We ran PBEsol on Ti2FeIr2CuGa2 (P-4m2) and found that its calculated band gap Eg is 0.00 eV. We ran LDA on AlB2-type ScB2 (P6/mmm) (-1.6% biaxial strain in the (0001) plane) and found that its calculated band gap Eg is 0.00 eV. When unstrained ScB2 (P6/mmm) is measured, the band gap is 0 eV (a metal, no gap). When cubic MgScCuSn (F-43m) is calculated with HSE06, the calculated band gap Eg is 0.00 eV. When tetragonal Ba3Mn2S6 (I4/mmm) is calculated with PBEsol+DMFT, the calculated band gap Eg is 0.00 eV.